We ran DFT (PBE) on CaMgNH (I4<sub>1</sub>md) and found that its volume is 14 A^3/atom.

We ran HSE06@PBE on BiAlO<sub>3</sub> (R3m) (+2.4% equibiaxial strain in (0001)) and found that its calculated smallest direct gap is 4.189 eV.

When ScInN<sub>2</sub> (R-3m) ([0001] axis strained uniaxially by +1.5%) is calculated with r2SCAN meta-GGA, the conduction-band effective mass is 0.71 m_0.

We ran DFT (PBEsol) on LuInScAlO6 (R3) and found that its calculated smallest direct gap is 3.586 eV.

In the lab, MoP (P-6m2) shows a density of 7.2 g/cm³ (X-ray). We ran DFT (PBEsol) on MoP (P6<sub>3</sub>/mmc) (relaxed from P63/mmc) and found that its mass density is 7.468 g cm⁻³, its mean NN distance is 2.434 angstrom, its a is 3.200 angstrom, its unit-cell parameter c is 12.73 angstrom and its minimum distance from Mo to any other atom is 2.430 angstrom.

When Ta3Nb2C5 (R-3m) (+0.5% biaxial strain in the (0001) plane) is calculated with DFT (PBEsol), the volume is 11 A^3/atom.

We ran DFT (PBEsol) on alpha-LiAlO<sub>2</sub> (R-3m) and found that its lowest ω<sub>opt</sub>(Γ) (< 0 if imaginary) is 251.8 cm⁻¹.

We ran MACE-MPA-0 (machine-learned potential) on B2 ScRu (Pm-3m) (-3.6% uniaxial deformation along [001], cell otherwise fixed) (remark: without LO-TO splitting) and found that its highest phonon wavenumber at q = 0 (without LO–TO splitting) is 184 cm⁻¹.

When MgCd<sub>4</sub>ZnS<sub>6</sub> (P3m1) (+2.4% equibiaxial strain in (10-10)) is calculated with HSE06@PBE, the calculated electronic band gap is 2.1 eV.

When SrHfCu2Sb4 (P4mm) (at 4 GPa) is calculated with DFT (PBE), the a is 4.244 angstrom, the unit-cell parameter c is 9.851 angstrom, the mass density is 8.238 g cm⁻³, the mean NN distance is 2.848 angstrom, the shortest Cu–X distance (X in the first shell) is 2.612 angstrom and the longest center-to-vertex distance in the Cu coordination polyhedron is 2.649 angstrom.

We ran r²SCAN+rVV10 on zinc-blende ZrC (F-43m) and found that its calculated electronic band gap is 0.7 eV.

When NbRu<sub>2</sub>Ag (Fm-3m) is calculated with DFT (PBEsol), the calculated electronic band gap is 0.0 eV.